Calculated properties

Q: What does MACE-MPA-0+D3(BJ) (machine-learned potential) give for tetragonal Cs2KMoBr4Cl2 (I4/mmm, No. 139) (remark: doubtful: the cell and its end members may not have kept one structure)?
A: The energy relative to the composition-weighted average of Cs2KMoBr6 and Cs2KMoCl6 in their Fm-3m forms is -1.114 meV per atom.